DFT results

InGaMgO4 [Imma]
functional: GGA-PBEsol
remark: without LO-TO splitting
highest optical phonon frequency at Γ: 626 cm^-1

Cd9Li [P4/mmm], on the lattice of Ag9Li
functional: MACE-MPA-0 (machine-learned potential)
remark: without LO-TO splitting
highest optical phonon frequency at Γ: 447 cm^-1

Sr4Sn2TeSe5 [C2/m], constrained to the Ca4Sn2TeSe5 lattice
functional: r²SCAN
remark: without LO-TO splitting
highest optical phonon frequency at Γ: 200 cm^-1

CuAlSn2O6 [R3], at 8 GPa
functional: GGA-PBEsol
remark: without LO-TO splitting
highest optical phonon frequency at Γ: 685 cm^-1

CaPdRuSi2 [I-4m2]
functional: r²SCAN
remark: without LO-TO splitting
highest optical phonon frequency at Γ: 406 cm^-1

Sn2SSe3 [P-3m1]
functional: rVV10
remark: without LO-TO splitting
highest optical phonon frequency at Γ: 264 cm^-1

In3Ga2P2Sb3 [C2], -0.8% biaxial strain parallel to (010)
functional: MACE-MPA-0 (machine-learned potential)
remark: without LO-TO splitting
highest optical phonon frequency at Γ: 323 cm^-1

SnGeS4 [Cmmm]
functional: HSE
remark: without LO-TO splitting
highest optical phonon frequency at Γ: 395 cm^-1